Calculated properties

Within DFT (r2SCAN), beta-mercury(II) sulfide [F-43m] (+3.6% axial strain in the [110] direction) is found to have a reflectance at 589 nm of 26.59 %, a refractive index at a wavelength of 589 nm of 2.949, an imaginary refractive index (589 nm) of 0.689, a refractive index at a wavelength of 193 nm of 1.841 and an imaginary refractive index (193 nm) of 1.440. As measured, unstrained HgS (F-43m) has a refractive index of 3.37 (at 589 nm, cation coordination 4, mean if anisotropic).
tetragonal Sc2Pd2Pb [P4/mbm] ((110) in-plane biaxial strain of -3%) was studied in DFT (r2SCAN), where its volume per atom equals 19 Å³/atom.
Ga4N3P [R3m] (at 2 GPa) was studied in DFT-PBEsol, where its volume per atom equals 13 Å³/atom.
Within MACE-MPA-0 (machine-learned potential), hexagonal LaFe2Sn [P63/mmc] is found to have a softest optical mode frequency at q = 0 (negative if unstable) of 46.74 1/cm.